Simulation summary

one adsorbed Zn atom on the bare (100) surface of TiN by rev-vdW-DF2 (remark: the same calculation in r2SCAN+rVV10 missed its lab check on metal adatoms; the program warned about an electronic state) → adsorption energy referenced to the isolated gas-phase atom (negative if bound) -0.306 eV
reaction Mo(acac)3* + H* → Mo(acac)2* + Hacac* on Mo(110), Hacac: acetylacetone (enol), acac: acetylacetonate by harmonic transition-state theory on r2SCAN+rVV10//rev-vdW-DF2 (remark: the same calculation in rev-vdW-DF2 missed its lab check on barriers; the saddle is only one stage's, and another may be higher; a much lower path may exist; DFT didn't follow the whole path) → log10 of the forward rate constant in s⁻¹ at 200 °C, per site at unit coverages -12.6, log10 of the forward rate constant in s⁻¹ at 300 °C, per site at unit coverages -7.9, log10 of the forward rate constant in s⁻¹ at 400 °C, per site at unit coverages -4.5, log10 of the reverse rate constant in s⁻¹ at 300 °C, per site at unit coverages -4.9
bare Ru(0001) surface, reaction Hf(NEtMe)4 → C12H31HfN4* + H* (by C-H scission; Hf(NEtMe)4 = tetrakis(ethylmethylamido)hafnium) at a full inhibitor layer of butanal (bound by butanal → C4H7O* + ½ H2; 3.8 per nm²), lateral cell area 1.57 nm², under 10 Pa of gas by transition-state theory on r2SCAN+rVV10 (remark: not checked against measurements; an unconfirmed saddle; assumes that the H is carried off; the inhibitors move aside, over an unknown barrier; with estimated vibrations) → log10 of the net rate per site in s⁻¹ at 150 °C, ignoring competing reactions -10.4, log10 of the net rate per site in s⁻¹ at 250 °C, ignoring competing reactions -9.7, log10 of the net rate per site in s⁻¹ at 350 °C, ignoring competing reactions -9.2
non-crystalline In–Ga–Zn oxide with [In]:[Ga]:[Zn] = 10:1:1, O atom (neighbours Ga at 1.93 Å (which has 5 O), In at 2.09 Å (5 O), In at 2.13 Å (4 O), In at 2.50 Å (7 O)), defect-free, melt-quenched sample 3, broadened by 1 eV, energy scale aligned to the experimental peak of ZnO by r2SCAN with half a core hole (remark: not checked against measurements; a learned potential made the glass) → cross section at the 1st of 2 maxima in the O K-edge NEXAFS spectrum 1.34 Mb, σ_abs at O K-edge peak 2 of 2 0.75 Mb